[r²SCAN] Ba1 Cu1 F7 Fe1 in Cc, no. 9: density ρ = 4.87 g/cc, energy relative to competing phases = 12 meV per atom, cohesive energy of the solid = 4.55 eV per atom
[r2SCAN+rVV10] C1 Nb2 S2 in R-3m, no. 166: density ρ = 5.47 g/cc, cohesive energy of the solid = 6.50 eV per atom, total DOS at the Fermi energy = 0.157 per eV per atom
[r²SCAN] Co2 Li1 Na3 O6 in P1, no. 1: density ρ = 3.05 g/cc, energy relative to competing phases = 74 meV per atom, cohesive energy of the solid = 4.09 eV per atom
[optB86b-vdW] Ag1 Er1 Te2 in P3m1, no. 156: density ρ = 7.12 g/cc, energy relative to competing phases = 48 meV per atom; vs experiment: density = 7.8 g/cm³ (trigonal, CuScS2 type, single crystal, X-ray)
[r²SCAN] Ac1 O4 V1 in I41/a, no. 88: density ρ = 6.55 g/cc, cohesive energy of the solid = 6.53 eV per atom
[r²SCAN] Fe2Te3Se in R-3: density ρ = 7.19 g/cc, energy relative to competing phases = 129 meV per atom, cohesive energy of the solid = 3.16 eV per atom, total DOS at the Fermi energy = 0.41 per eV per atom
[r²SCAN] Ba3Er4O9 in R32: density ρ = 7.68 g/cc, energy relative to competing phases = 11 meV per atom
[r2SCAN+rVV10] FeGa2S4 in P-3m1: density ρ = 3.84 g/cc
[r2SCAN+U] Co1 F8 Ti1 in C2/m, no. 12: density ρ = 3.51 g/cc
[r²SCAN] BiCuS2 in Pnma: density ρ = 6.35 g/cc, energy relative to competing phases = -10 meV per atom, cohesive energy of the solid = 3.38 eV per atom; vs experiment: density = 6.38 g/cm³ (emplectite, 298 K)
[GGA-PBE] B6 La1 in Pm-3m, no. 221: density ρ = 4.72 g/cc, cohesive energy of the solid = 6.52 eV per atom, total DOS at the Fermi energy = 0.12 per eV per atom; vs experiment: density = 4.76 g/cm³ (cubic, 298 K), cohesive energy = 6.249 eV per atom (atomisation enthalpy at 298 K, laser-induced fluorescence)
[r²SCAN] As1 P1 Sc1 Zr1 in P4/mmm, no. 123: density ρ = 5.18 g/cc, energy relative to competing phases = 39 meV per atom, cohesive energy of the solid = 5.53 eV per atom, total DOS at the Fermi energy = 0.34 per eV per atom
[rev-vdW-DF2] Pb1 Sr1 Te2 in R-3m, no. 166: density ρ = 6.34 g/cc, energy relative to competing phases = 25 meV per atom
[GGA-PBE] cotunnite-type BaI2: density ρ = 4.92 g/cc, cohesive energy of the solid = 3.32 eV per atom; vs experiment: density = 5.15 g/cm³ (printed as specific gravity), cohesive energy = 3.55 eV per atom (heats of formation)
[r²SCAN] La2 Pt1 Si2 in Immm, no. 71: density ρ = 7.61 g/cc, energy relative to competing phases = 80 meV per atom, cohesive energy of the solid = 5.58 eV per atom, total DOS at the Fermi energy = 0.84 per eV per atom
[r2SCAN+D4] O1 S2 Sb2 in Pmmn, no. 59: density ρ = 4.43 g/cc, energy relative to competing phases = 97 meV per atom; vs experiment: O1 S2 Sb2 (kermesite, P-1): density = 4.7 g/cm³
[r²SCAN] Mo1 N4 Si2 in R3m, no. 160: density ρ = 4.67 g/cc, energy relative to competing phases = -75 meV per atom, cohesive energy of the solid = 5.97 eV per atom
[r2SCAN+U] Cl6 Fe1 K2 Li1 in Fm-3m, no. 225: density ρ = 2.46 g/cc
[r²SCAN] Rh3 Si4 Sm2 V1 in C222, no. 21: density ρ = 7.57 g/cc, energy relative to competing phases = 42 meV per atom, total DOS at the Fermi energy = 0.38 per eV per atom
[r2SCAN+rVV10] Ba1 Li1 O4 V1 in Cc, no. 9: density ρ = 4.09 g/cc, cohesive energy of the solid = 5.81 eV per atom
[r²SCAN] Ba1 Bi1 Cs1 O6 W1 in F-43m, no. 216: density ρ = 7.96 g/cc, energy relative to competing phases = 104 meV per atom, cohesive energy of the solid = 5.23 eV per atom
[r2SCAN+rVV10] Lu1 O4 Sb1 in C2/c, no. 15: density ρ = 8.49 g/cc, cohesive energy of the solid = 5.71 eV per atom
[r²SCAN] LaPd3S4 in Pm-3n: density ρ = 6.28 g/cc, energy relative to competing phases = -40 meV per atom, cohesive energy of the solid = 4.63 eV per atom, total DOS at the Fermi energy = 0.44 per eV per atom
[r2SCAN+D4] Bi2 O3 in R-3c, no. 167: density ρ = 9.73 g/cc; vs experiment: Bi2 O3 (bismite, P21/c): density = 9 g/cm³
[r²SCAN] KNb(CN)3 in R-3m: density ρ = 2.11 g/cc, energy relative to competing phases = 555 meV per atom, cohesive energy of the solid = 5.55 eV per atom
[r2SCAN+rVV10] Ga1 Hf1 S3 in P3m1, no. 156: density ρ = 5.15 g/cc, energy relative to competing phases = 3 meV per atom, cohesive energy of the solid = 5.18 eV per atom
[r²SCAN] B1 Li1 O4 Zn2 in I-4, no. 82: density ρ = 4.76 g/cc, cohesive energy of the solid = 4.81 eV per atom
[r²SCAN] filled skutterudite CeFe4As12: density ρ = 7.42 g/cc, energy relative to competing phases = -36 meV per atom, cohesive energy of the solid = 3.69 eV per atom, total DOS at the Fermi energy = 0.07 per eV per atom
[GGA-PBE] Br1 Zr1 in Pnma, no. 62: density ρ = 6.26 g/cc, energy relative to competing phases = 639 meV per atom, cohesive energy of the solid = 4.16 eV per atom, total DOS at the Fermi energy = 0.61 per eV per atom
[r²SCAN] YPdSi in P4/nmm: density ρ = 6.34 g/cc, cohesive energy of the solid = 5.19 eV per atom, total DOS at the Fermi energy = 1.031 per eV per atom
[optB86b-vdW] Se5 Ta3 Te1 in Cm, no. 8: density ρ = 8.59 g/cc, energy relative to competing phases = 12 meV per atom, total DOS at the Fermi energy = 0.88 per eV per atom
[r²SCAN] Ca3BN3 in P4/mmm: density ρ = 2.82 g/cc, energy relative to competing phases = -52 meV per atom